DFT results

Crystal	Symmetry	System	Functional	Result
F$_{8}$Hg$_{3}$Nb$_{2}$O$_{2}$	#1	-	an independent-particle absorption spectrum (r2SCAN+rVV10, shifted to HSE06's gap)	optical anisotropy Δn (589 nm) 1.227; RI at 589 nm 2.36; calculated absorption onset offset E$_{onset}$ − E$_{g}$ 0.02 eV
Ag$_{3}$Cs$_{2}$I$_{7}$	#6	-	an independent-particle absorption spectrum (r2SCAN+rVV10, shifted to HSE06's gap)	optical anisotropy Δn (589 nm) 1.537; RI at 589 nm 2.67; calculated absorption onset offset E$_{onset}$ − E$_{g}$ 0.41 eV
defect chalcopyrite Al$_{2}$CdSe$_{4}$	-	-	an independent-particle absorption spectrum (r2SCAN, shifted to HSE06's gap)	optical anisotropy Δn (589 nm) 0.020; RI at 589 nm 2.48; calculated absorption onset offset E$_{onset}$ − E$_{g}$ 0.03 eV
ScLiRb2Cl6	Fm-3m	-	an independent-particle absorption spectrum (r2SCAN+rVV10, shifted to HSE06's gap)	optical anisotropy Δn (589 nm) 0.000; RI at 589 nm 1.76; calculated absorption onset offset E$_{onset}$ − E$_{g}$ 0.11 eV
HgRaSTe	#36	gap: own, wavelength: 589, thickness: 500	DFT-r2SCAN	optical anisotropy Δn (589 nm) 0.207
Cl$_{4}$LiSc	#10	-	an independent-particle absorption spectrum (r2SCAN+rVV10, shifted to HSE06's gap)	optical anisotropy Δn (589 nm) 0.100; RI at 589 nm 1.85; calculated absorption onset offset E$_{onset}$ − E$_{g}$ 0.12 eV
Ba$_{15}$Be$_{4}$O$_{12}$Te$_{7}$	#164	-	an independent-particle absorption spectrum (r2SCAN, shifted to HSE06's gap)	optical anisotropy Δn (589 nm) 0.200; RI at 589 nm 2.18; calculated absorption onset offset E$_{onset}$ − E$_{g}$ 0.19 eV
CuNaS	#63	-	an independent-particle absorption spectrum (r2SCAN+rVV10, shifted to HSE06's gap)	optical anisotropy Δn (589 nm) 2.560; RI at 589 nm 3.17; calculated absorption onset offset E$_{onset}$ − E$_{g}$ 0.28 eV